Simulation summary

r2SCAN on HSE06 geometries predicts that a calcium substitutional on aluminum neighboring a hafnium substitutional on aluminum (Ca_Al–Hf_Al) in wurtzite aluminum nitride (charge +1, spin 1/2, about C1 symmetry, nucleus: N with 4 Al at 1.85 to 1.90 Å, 2.78 Å from the atom with the most spin) has a ¹⁴N quadrupole coupling constant e²qQ/h of 0.11 MHz and a site spin magnetisation (Voronoi-cell integration) of 0.057 electrons.